Computed values

TPSS run on CO2 (space group Fm-3m) finished: density of states within about 0.2 eV of the Fermi level = 0.754 states/eV per atom, mean Fermi velocity = 3.807 10⁵ m/s, energy relative to the Cc structure = 3014 meV/atom
DFT-r2SCAN run on MoPdNi2Ge2 (space group P4mm), +3.6% shear, axes [110] and [001] finished: density of states within about 0.2 eV of the Fermi level = 0.800 states/eV per atom, energy relative to the unstrained cell = 3.308 meV/atom, shear stress = 2.165 GPa
rev-vdW-DF2 run on 1T-CrTe2 (space group P-3m1) finished: density of states within about 0.2 eV of the Fermi level = 0.514 states/eV per atom, mean Fermi velocity = 5.161 10⁵ m/s, spin polarisation near the Fermi level = 49.13 %, largest spin moment on one atom = 2.667 μB
DFT-r2SCAN run on Ti4CrMoCo2 (space group P4/mmm) finished: density of states within about 0.2 eV of the Fermi level = 0.753 states/eV per atom, spin polarisation near the Fermi level = -20.92 %, shear modulus (Hill average) = 72.17 GPa, Young's modulus (Hill average) = 185.0 GPa, elastic constant C11 = 232.7 GPa, elastic constant C12 = 106.9 GPa
PBEsol+SOC run on zinc-blende MnTe, under biaxial strain of +1.5% in the (111) plane finished: density of states within about 0.2 eV of the Fermi level = 0.598 states/eV per atom, largest spin moment on one atom = 4.276 μB, largest orbital moment on one atom, in size = 0.029 μB; vs expt.: unstrained MnTe (NiAs type, P63/mmc): ordered moment 5 μB (for Mn)
PBEsol+SOC run on ScPtPdCu (space group Pmmm) finished: density of states within about 0.2 eV of the Fermi level = 0.193 states/eV per atom
OFR2 run on HfRu3C (space group Pm-3m), under biaxial strain of +0.8% in the (110) plane finished: density of states within about 0.2 eV of the Fermi level = 0.292 states/eV per atom, energy relative to the unstrained cell = 2.798 meV/atom, mean in-plane stress, positive in tension = 4.365 GPa
vdW-DF-C09 run on SrCuGa (space group P63/mmc) finished: density of states within about 0.2 eV of the Fermi level = 0.723 states/eV per atom
SCAN run on HfTa2Se4 (space group C2/m) finished: density of states within about 0.2 eV of the Fermi level = 0.472 states/eV per atom
DFT-r2SCAN run on Mg4Pd3In (space group P4/mmm), +2.4% strain applied along the [001] axis finished: density of states within about 0.2 eV of the Fermi level = 0.312 states/eV per atom
DFT-HSE06 run on Rh7Ag (space group Fm-3m), +2.4% biaxial strain in the (001) plane, other dimensions held finished: density of states within about 0.2 eV of the Fermi level = 0.933 states/eV per atom, energy relative to the unstrained cell = 25.98 meV/atom, mean in-plane stress, positive in tension = 11.68 GPa
vdW-DF-cx run on Co3Ge (space group P63/mmc) finished: density of states within about 0.2 eV of the Fermi level = 1.613 states/eV per atom, spin polarisation near the Fermi level = -70.84 %, largest spin moment on one atom = 1.076 μB
r2SCAN-L run on TaNbW6 (space group P4/mmm), +3% biaxial (001) strain at constant perpendicular cell length (remark: doubtful: the k-mesh, or the interpolation on it, may be too coarse) finished: density of states within about 0.2 eV of the Fermi level = 0.396 states/eV per atom
WC run on MgY (space group Pm-3m), in the unit cell of MgLa finished: density of states within about 0.2 eV of the Fermi level = 1.369 states/eV per atom, mean Fermi velocity = 2.949 10⁵ m/s
SCAN+rVV10 run on CuPtNi2Al2 (space group Amm2), -0.8% uniaxial strain along [001] finished: density of states within about 0.2 eV of the Fermi level = 0.399 states/eV per atom
DFT-r2SCAN run on FeCo4Ni2 (space group R3m), -1.5% biaxial strain in the (0001) plane finished: density of states within about 0.2 eV of the Fermi level = 0.810 states/eV per atom, spin polarisation near the Fermi level = -68.84 %, largest spin moment on one atom = 2.653 μB